Crystal & Case & Method & Remark & VBM energy with the top-side vacuum level set to zero [eV] & Vacuum-aligned CBM (top-side vacuum reference) [eV] \\
\hline
AlTe monolayer of the GaSe structure type on a polar single-layer α-In$_{2}$Se$_{3}$ substrate & 1×1 on 1×1 cells, the polar layer strained to fit, the polar layer's dipole towards GaSe-type AlTe, which lies on its fourfold side & optB86b-vdW & not checked against measurements & -5.175 & -4.233 \\
monolayer H-MoTe2 on a polar monolayer of α-In2Se3-type Ga2S3 & 1×1 on 1×1 cells, the polar layer strained to fit, the polar layer's dipole away from H-MoTe2, which lies on its sixfold side & optB86b-vdW & not checked against measurements & -5.057 & -4.790 \\
three-layer MoS$_{2}$/WS$_{2}$/WS$_{2}$ vdW heterostack with MoS$_{2}$ at the bottom and stacking order AbA-CaC-AcA & sites labeled bottom to top, uppercase for anions and lowercase for cations, strained to the same lattice parameter & DFT (LDA) & not checked against measurements & -5.358 & -4.315 \\
parallel bilayer of H-WTe2 on H-MoTe2 in AbA CaC stacking & sites labeled bottom to top, uppercase for anions and lowercase for cations, strained to the same lattice parameter & rev-vdW-DF2 & not checked against measurements & -4.917 & -3.875 \\